Calculated properties

According to HSE06, an O self-interstitial (O_i) in tetragonal rutile SnO2 (charge +1, spin 1/2, about C1 symmetry, nucleus: Sn with 6 O at 1.96 to 2.11 Å, 2.11 Å from the atom with the most spin) (remark: the isotropic part lacks core polarization) has a principal ¹¹⁹Sn hyperfine value (smallest in size) of 28.6 MHz, a principal ¹¹⁹Sn hyperfine value (middle in size) of 36.3 MHz and a principal ¹¹⁹Sn hyperfine value (largest in size) of 37.1 MHz.